Calculated properties

r2SCAN with HSE06 band edges gives a H interstitial defect in Dy2O3 (dysprosium oxide) (Ia-3, no. 206) (remark: a lower state may be missing; a charge may not be stable; the host's gap may be too narrow; 4f levels left out) a transition level above valence band (+1/-1) of 3.36 eV and a transition level below conduction band (+1/-1) of 2.09 eV.

DD-RSH-CAM gives an As interstitial defect in HfZrO4 (HZO) (Cmmm, no. 65) (remark: a lower state may be missing; the guest may have taken a host atom's site; this method missed its lab check) a transition level above valence band (+3/-1) of 4.42 eV and a transition level below conduction band (+3/-1) of 2.03 eV.